Calculations on InGa3Se4 [Pm-3m] with rSCAN (remark: doubtful: it includes the strain energy of another functional's geometry) yield a formation energy from the elements of -0.4 eV atom⁻¹.
With GGA-PBEsol, we obtain for CuO₆Sc₃ [P-1, #2] a formation energy from the elements of -2.8 eV atom⁻¹.
With DFT-LDA, we obtain for Ru₄V₅W [P4/mmm, #123] (remark: doubtful: it includes the strain energy of another functional's geometry) a formation energy from the elements of -0.2 eV atom⁻¹.
Calculations on Ca₂GeIn₂Sr [Cmcm, #63] with GGA-PBEsol yield a formation energy from the elements of -0.5 eV atom⁻¹.
Calculations on O₆Ta₂V [C2/m, #12] with GGA-PBEsol yield a formation energy from the elements of -2.6 eV atom⁻¹.
Calculations on GaGe₂Ir [Cmcm, #63] with r2SCAN+SOC yield a formation energy from the elements of -0.2 eV atom⁻¹.
Calculations on InIrY₂ [P4/mmm, #123] with vdW-DF3-opt1 (remark: doubtful: it includes the strain energy of another functional's geometry) yield a formation energy from the elements of -0.7 eV atom⁻¹.
Calculations on ClCsF [I4/mmm, #139] with r2SCAN+SOC (remark: doubtful: it includes the strain energy of another functional's geometry) yield a formation energy from the elements of -2.0 eV atom⁻¹.
Calculations on Nb2MoAl [Ama2] with r²SCAN yield a formation energy from the elements of -0.2 eV atom⁻¹.
With r²SCAN, we obtain for CdS₅Sn₅Te [Cm, #8] a formation energy from the elements of -0.4 eV atom⁻¹.
With OFR2, we obtain for IrO₈W₃ [Immm, #71] (remark: doubtful: it includes the strain energy of another functional's geometry) a formation energy from the elements of -1.7 eV atom⁻¹.
Calculations on AlCo₂Cu₂ [R-3m, #166] with MACE-MPA-0 (machine-learned potential) yield a formation energy from the elements of 0.0 eV atom⁻¹.
Calculations on InSb₂Ti₆ [P-62m, #189] with GGA-PBEsol yield a formation energy from the elements of -0.3 eV atom⁻¹.
With r2SCAN+rVV10, we obtain for HfFe4Ge6 [I-42m] (remark: doubtful: it includes the strain energy of another functional's geometry) a formation energy from the elements of -0.1 eV atom⁻¹.
Calculations on Cr₂Rh₃ [I4/mmm, #139] with PET-OMat-S (machine-learned potential) yield a formation energy from the elements of -0.1 eV atom⁻¹.
Calculations on P₂Ru₃Ti [Pmc2₁, #26] with r2SCAN+D3(BJ) (remark: doubtful: it includes the strain energy of another functional's geometry) yield a formation energy from the elements of -0.9 eV atom⁻¹.